First-principles data

PET-OMat-S (machine-learned potential) gives a PdWP₂(101̄0) slab [#194] (film thickness 11.8 Å) a surface energy of 1.26 J m-2. r2SCAN+SOC predicts that a Ti₂PBi(112̄0) slab [#194] (film thickness 9.1 Å) (remark: doubtful: it includes the strain energy of another functional's geometry) has a surface energy of 1.43 J m-2. DFT-LDA predicts that an YAsO(100) slab [#44] (film thickness 5.9 Å) (remark: doubtful: the cell's symmetry or starting geometry may have kept it from a lower structure) has a surface energy of 1.26 J m-2. HSE06 hybrid DFT gives a Ga₃NP₂(010) slab [#44] (film thickness 21.9 Å) a surface energy of 0.84 J m-2. BEEF-vdW gives an YGaSe₂(112̄0) slab [#166] (film thickness 6.0 Å) (remark: doubtful: it includes the strain energy of another functional's geometry) a surface energy of 0.73 J m-2. r2SCAN meta-GGA gives a Hf₂ZnC(101̄0) slab [#194] (film thickness 5.6 Å) a surface energy of 2.05 J m-2. MS1 gives a LaAuSi(112̄0) slab [#187] (film thickness 4.3 Å) (remark: doubtful: it includes the strain energy of another functional's geometry) a surface energy of 1.26 J m-2. HISS predicts that the (11-20) surface of HfPt2O6 [P-31m] (10.4 Å film) (remark: doubtful: it includes the strain energy of another functional's geometry) has a surface energy of 2.21 J m-2. rev-vdW-DF2 gives a Mg₃IrCu₂(101̄0) slab [#164] (film thickness 11.4 Å) (remark: doubtful: it includes the strain energy of another functional's geometry) a surface energy of 1.57 J m-2. PET-OMat-S (machine-learned potential) predicts that a Nb₄Sn₃(101) slab [#139] (film thickness 7.0 Å) has a surface energy of 1.53 J m-2. r2SCAN meta-GGA gives a CaAu₂Al(112̄0) slab [#166] (film thickness 6.7 Å) a surface energy of 0.95 J m-2. r2SCAN meta-GGA gives a CaTi₂N₃(010) slab [#71] (film thickness 10.3 Å) a surface energy of 1.28 J m-2. r2SCAN meta-GGA gives a TaNi₇As₂(100) slab [#139] (film thickness 7.3 Å) a surface energy of 1.79 J m-2. HSE06 hybrid DFT predicts that a HgAlSCl(112̄0) slab [#156] (film thickness 9.1 Å) has a surface energy of 0.15 J m-2. GGA-PBEsol gives a Ti₂InN(112̄0) slab [#160] (film thickness 4.6 Å) a surface energy of 1.99 J m-2. SevenNet-l3i5 (machine-learned potential) gives the (10-10) surface of Zr2VCo3 [P63/mmc] (13.0 Å film) a surface energy of 1.86 J m-2. PET-OMat-S (machine-learned potential) gives a SrScAs(100) slab [#129] (film thickness 19.1 Å) a surface energy of 0.64 J m-2. r2SCAN meta-GGA predicts that the (100) surface of Na2PdH4 [I4/mmm] (13.1 Å film) has a surface energy of 0.39 J m-2. r2SCAN meta-GGA gives the (110) surface of Ga2SiSe [I-42d] (6.0 Å film) a surface energy of 0.77 J m-2. GGA-PBEsol gives a RbScGeCl₆(112̄0) slab [#149] (film thickness 6.7 Å) a surface energy of 0.13 J m-2. GGA-PBEsol gives a Cs₂Pb₂STe₂(010) slab [#12] (film thickness 5.2 Å) a surface energy of 0.15 J m-2. GGA-PBEsol predicts that the (11-20) surface of LaHg2 [P6/mmm] (7.5 Å film) has a surface energy of 1.00 J m-2. DFT-LDA predicts that an Y₅PdIn₄(110) slab [#123] (film thickness 5.0 Å) (remark: doubtful: it includes the strain energy of another functional's geometry) has a surface energy of 1.18 J m-2. r2SCAN+rVV10+SOC gives a RhPt₄(101̄1) slab [#166] (film thickness 9.5 Å) (remark: doubtful: it includes the strain energy of another functional's geometry) a surface energy of 2.50 J m-2. r2SCAN meta-GGA gives a BaIrGa₂(112̄0) slab [#166] (film thickness 4.3 Å) a surface energy of 0.82 J m-2. HISS predicts that a (100) slab of avogadrite (potassium fluoborate) (film thickness 8.6 Å) (remark: doubtful: it includes the strain energy of another functional's geometry) has a surface energy of 0.19 J m-2. r2SCAN meta-GGA gives the (101) surface of Zr5GaSn2 [I4/mcm] (12.2 Å film) a surface energy of 1.66 J m-2. TM gives a Cd₂HgS₃(010) slab [#36] (film thickness 3.6 Å) (remark: doubtful: it includes the strain energy of another functional's geometry) a surface energy of 0.32 J m-2. SOGGA predicts that the (001) surface of SrMg2Rh [Cmcm] (4.0 Å film) has a surface energy of 0.88 J m-2. GGA-PBEsol gives the (11-20) surface of MnNiF6 [R-3] (9.9 Å film) a surface energy of 0.91 J m-2. r2SCAN meta-GGA predicts that a SrMg₂PtSi(100) slab [#107] (film thickness 4.4 Å) has a surface energy of 0.98 J m-2. GGA-PBEsol predicts that a Hf₂AgCu(110) slab [#99] (film thickness 7.0 Å) has a surface energy of 1.91 J m-2.